Simulation summary

Cd2Ga3CrO8 in R-3m by r2SCAN+U -> formation energy from the elements -1.99 eV per atom
CaLaMgZn in F-43m, No. 216 by r2SCAN meta-GGA -> formation energy from the elements -0.18 eV per atom